First-principles data

With r2SCAN+rVV10, we obtain for a bare Cu(111) surface (0.66 nm² cell) a vacuum level relative to the Fermi level of 4.95 eV. Calculations on SiF adsorbed on Ir(111) (1.03 nm² cell) with rev-vdW-DF2 (remark: the surface itself rearranges; at best metastable in rev-vdW-DF2; a forced packing, past saturation) yield a work function of the adsorbate-covered surface at 15.5 per nm² of 6.45 eV and a layer-averaged Bader charge of the adsorbates at a surface density of 15.5 nm⁻² of 0.81 e.